Task: estimate the PBEsol result for TaPd6Al (P4/mmm, tetragonal).
Answer: ρ(300 K) 16 μΩ cm

Q: What does PBEsol give for Hf4WCr (P4/mmm, tetragonal)?
A: The wavenumber of the lowest-lying optical phonon at the Brillouin zone centre (negative if imaginary) is 48.91 cm^-1.